With r2SCAN+rVV10, we obtain for the reaction Hf(PMe3)2* + 4 F* → Hf vacancy + HfF4(PMe3)2(g) at a top Hf atom (originally bonded to 5 F and 1 O) on amorphous HfO₂ (6.7 F nm⁻²) (periodic surface cell, 1.19 nm² in area) (remark: not checked against measurements; a state may be metastable; crowded by its periodic images; one patch of a glass that a learned potential made; the surface is metastable, as it has a lower form) a desorption energy of the etching product of 4.15 eV.

With r2SCAN on r2SCAN+rVV10 geometries, we obtain for a surface Zn atom (bonded to 3 O, and to N of the adsorbate; level with the adsorbate-free surface's top heavy atom; Zn-O 1.91 to 2.01 Å, Zn-adsorbate N 2.04 Å) beside the adsorbed product of the step Hf(NMe2)4 → Hf(NMe2)3* + NMe2* on clean (101̄0) surface of wurtzite ZnO (θ = 0.75 nm⁻²) (remark: the product may have lower forms) a ground-state partial charge on Zn from Bader analysis of 1.25 e and an atoms-in-molecules (AIM) charge on Zn with the core vacancy present and its charge counted of 1.82 e.

With DFT-r2SCAN, we obtain for diffusion of O-site F via O vacancies in rutile SnO₂ (path: the lowest for long-range travel, charge +3) (remark: the pair may not be bound; not checked against measurements) an activation energy for migration of 1.50 eV.

Calculations on MnF₄²⁻ (aq) (tetrahedral, sextet) with B3LYP-D4/C-PCM with no outer waters yield a highest harmonic frequency of 404 cm⁻¹.

Calculations on HfSi(101) (Pnma) (outer planes as cut: Hf/Hf/HfSi/Si at depths of 0.0/0.4/1.5/1.9 Å, axes: 6.9 × 3.8 × 5.2 Å) with optB88-vdW//rev-vdW-DF2 (remark: not checked against measurements) yield a γ_surf (at mid-range chemical potentials) of 2.84 J/m².

With ωB97M-V/C-PCM//B3LYP-D4, we obtain for Si-N bond breaking by H2O (aqueous, Si3N4 cluster model Si(NH₂)₃-NHSi(OH)₃) (3 additional explicit water molecules, pure water, associative mechanism) (remark: this method missed its lab check; probably overstates the barrier, as another protonated group would leave first; ωB97M-V's Si-N barriers are far below those from measured etch rates) a Gibbs free energy barrier at 25 °C (largest rise from the reactants or any preceding minimum, including off-path minima) of 60.5 kJ/mol and a log10 k (Eyring, per bond, k in s⁻¹, 25 °C, pure water) of 2.2.

Calculations on SiH₄/SrO-terminated tetragonal SrTiO₃(001) (clean) (intact molecule, surface coverage 0.83 nm^-2) with rev-vdW-DF2//r2SCAN+rVV10 (remark: not checked against measurements; the real surface's reconstruction is left out) yield an E_ads (negative for stable adsorption) of -1.06 eV.

Calculations on a P interstitial defect (Pᵢ) in 3C-SiC (F4̄3m) (+5 charge state, excluding phonon scattering by free carriers) with r2SCAN + T-matrix and Boltzmann transport (remark: this method missed its lab check on dopants that give free carriers; the defect's scattering is probably a little low; may not be converged in the phonon mesh; rough, as it's largely extrapolated to long waves) yield a κ_ph (T = 300 K, n_def = 1 × 10²¹ cm⁻³) of 117 W m⁻¹ K⁻¹.

With r2SCAN+rVV10, we obtain for the reaction PH2* → PH* + H* (decomposition of an adsorbed fragment; the group's H moves to a surface Si atom that is two bonds from its site, and its P atom bonds to a surface Si atom that is two bonds from its site) at the two atoms of one dimer (Si-PH2 and Si-H) on otherwise clean Si(001)-2×1, strained by +3.0% in its plane (2.51 nm² cell) (remark: not checked against measurements; a bare dimer is flat rather than buckled in some state; on this stretched face a flat dimer may be lower) an E_rxn to the product, at the best site located of -0.65 eV.

With r2SCAN on r2SCAN+rVV10 geometries, we obtain for a Cl atom (in Cl4Ta; bonded to Ta, and to Ru of the surface; one of 3 alike) of the adsorbed product of the step TaCl5 → TaCl4* + Cl* on bare Ru(0001) (coverage 0.99 per nm²) (remark: the product may have lower forms) a ground-state partial charge on Cl from Bader analysis of -0.55 e, an atoms-in-molecules (AIM) charge on Cl with the core vacancy present and its charge counted of -0.03 e, a ΔN_Bader of the adsorbate (core-hole state minus ground state, overestimates charge transfer) of 0.68 and a spread of initial-state Cl 2p3/2 binding-energy shifts over like sites (maximum minus minimum) of 0.13 eV.

With ωB97M-V//PBE0-D3(BJ), we obtain for the gas-phase reaction Al(CH2CHCH2)(CH3)2 → Al(CH2CHCH)(CH3) + CH4 (remark: not checked against measurements) a ΔH_298K of reaction of 87.7 kJ/mol.

With LAK on r2SCAN geometries, we obtain for an O atom (bonded to 2 Ga and 2 Zn; 2.69 Å from the defect) at an O vacancy holding two H (charge 0; as two H on metals; the missing O was bonded to 2 In, 1 Ga and 1 Zn; nearest metals Ga at 2.1 Å, In at 2.2 Å, Zn at 2.3 Å, In at 2.5 Å and Zn at 3.2 Å) in amorphous InGaZnO4 (remark: such values missed their lab check; a learned potential made the glass) a NQCC C_Q for ¹⁷O of 2.71 MHz.